Computed values

- gas-phase ligand exchange Al(CH3CH(CH3)O)(CH3)2 + GeH4 → AlH(CH3CH(CH3)O)(CH3) + GeH3CH3: transition-state theory with Eckart tunneling on ωB97M-V//ωB97X-D3(BJ) (remark: not checked against measurements) log10 k at 100 °C (high-pressure limit, k in cm³ molecule⁻¹ s⁻¹) -33.8, log10 k at 200 °C (high-pressure limit, k in cm³ molecule⁻¹ s⁻¹) -29.8, log10 k at 300 °C (high-pressure limit, k in cm³ molecule⁻¹ s⁻¹) -27.1, log10 k at 400 °C (high-pressure limit, k in cm³ molecule⁻¹ s⁻¹) -25.2
- gas-phase reaction SiHCl₂OH + H₂O → SiHCl(OH)₂ + HCl: transition-state theory with Eckart tunneling on ωB97M-V//ωB97X-D3(BJ) (remark: this method missed its lab check on rates; part of the path wasn't followed, so the barrier may be higher) log10 k at 100 °C (high-pressure limit, k in cm³ molecule⁻¹ s⁻¹) -21.8, log10 k at 200 °C (high-pressure limit, k in cm³ molecule⁻¹ s⁻¹) -20.1, log10 k at 300 °C (high-pressure limit, k in cm³ molecule⁻¹ s⁻¹) -19.1, log10 k at 400 °C (high-pressure limit, k in cm³ molecule⁻¹ s⁻¹) -18.3
- gas-phase conversion of NbBr₅ to Nb(SiCl₃)Br₄ via silylation by Si₂Cl₆ with release of SiBrCl₃: transition-state theory with Eckart tunneling on PW6B95-D3(BJ)//ωB97X-D3(BJ) (remark: not checked against measurements) log10 k at 100 °C (high-pressure limit, k in cm³ molecule⁻¹ s⁻¹) -37.8, log10 k at 200 °C (high-pressure limit, k in cm³ molecule⁻¹ s⁻¹) -33.2, log10 k at 300 °C (high-pressure limit, k in cm³ molecule⁻¹ s⁻¹) -30.2, log10 k at 400 °C (high-pressure limit, k in cm³ molecule⁻¹ s⁻¹) -28.1
- gas-phase addition reaction Rh[MeC(NMe)2](CO)₂ + HF → RhH[MeC(NMe)2]F(CO)₂, Me-amd: N,N'-dimethylacetamidinate: transition-state theory with Eckart tunneling on r²SCAN-D4//ωB97X-D3(BJ) (remark: the same calculation in ωB97M-V missed its lab check on rates; may be far slower at low pressure) log10 k at 100 °C (high-pressure limit, k in cm³ molecule⁻¹ s⁻¹) -30.9, log10 k at 200 °C (high-pressure limit, k in cm³ molecule⁻¹ s⁻¹) -27.1, log10 k at 300 °C (high-pressure limit, k in cm³ molecule⁻¹ s⁻¹) -24.6, log10 k at 400 °C (high-pressure limit, k in cm³ molecule⁻¹ s⁻¹) -22.9